First-principles data

Calculations on ScOBiS2 in P4/nmm with PBE+D3(BJ) (remark: doubtful) yield a mean electronic relative permittivity of 14.65 and a long-wavelength refractive index (mean over directions) of 3.827.